Calculated properties

We ran SevenNet-l3i5 (machine-learned potential) on Pt3Ag2 [I4/mmm] and found that its mean atomic volume is 16.5 Å^3/atom.

We ran PET-MAD-S 1.6 (machine-learned potential) on ZnSn2Bi [R3m] and found that its mean atomic volume is 27.1 Å^3/atom.

We ran EAM (force field) on orthorhombic intermetallic Au<sub>3</sub>Cu<sub>2</sub> [Fmmm, orthorhombic] and found that its mean atomic volume is 14.9 Å^3/atom.

When orthorhombic hafnium oxide Hf<sub>2</sub>O [Pnnm, orthorhombic] is calculated with DFT (r2SCAN), the mean atomic volume is 15.2 Å^3/atom.